CoFe4Ni15 (space group #123) ([110] axis strained by -3%, remaining dimensions unchanged) was studied in DFT-r2SCAN, where its density of states within about 0.4 eV of the Fermi level equals 0.703 states/eV per atom, its spin polarisation near the Fermi level equals -60.11 %, its largest spin moment on one atom equals 3.170 μB, its energy relative to the unstrained cell equals 13.34 meV/atom and its uniaxial stress, positive in tension equals -13.59 GPa.

Within PBEsol+DMFT, CrCo2Ge (space group P4/mmm) is found to have a calculated band gap of 0.00 eV.

PtZn (space group #59) was studied in DFT-PBEsol, where its bulk modulus equals 186 GPa.

Within DFT (LDA), rock-salt HgS (space group Fm-3m) is found to have a density of states within about 0.2 eV of the Fermi level of 0.456 states/eV per atom, a mean Fermi velocity of 6.383 10⁵ m/s, an elastic constant C11 of 121.8 GPa, an elastic constant C12 of 76.56 GPa and an elastic constant C44 of 25.54 GPa.

CoIrMgSn (space group #216) was studied in MACE-MPA-0 (machine-learned potential), where its formation energy equals -0.21 eV per atom.

Within DFT-HSE06, Hg4MgSe6Zn (space group #8) is found to have a calculated band gap of 0.74 eV.

InNNd2O3 (space group #107) was studied in PBEsol+U+SOC, where its largest spin moment on one atom equals 2.804 μB and its largest orbital moment on one atom, in size equals 2.187 μB.

Within DFT-PBEsol, Pt9RuW2 (space group #123) is found to have a bulk modulus of 300 GPa.

Ti2Cr2N3 (space group I4/mmm) was studied in PBEsol+DMFT, where its largest lasting moment of a d shell in the paramagnet equals 1.161 μB, its largest instantaneous moment of a d shell equals 2.270 μB and its mass enhancement of the quasiparticles equals 2.267.

CoCuTi6 (space group #139) was studied in DFT-HSE06, where its lowest optical phonon at the zone centre (negative if imaginary) equals 127.6 cm⁻¹.

Au2PdY4Zn (space group #166) (uniaxially strained by -2% along [11-20]) was studied in DFT-HSE06, where its density of states within about 0.2 eV of the Fermi level equals 0.445 states/eV per atom.

Within DFT-r2SCAN, Hf3NiPt2Si3 (space group #156) is found to have a mean electron effective mass of 1.04 electron masses.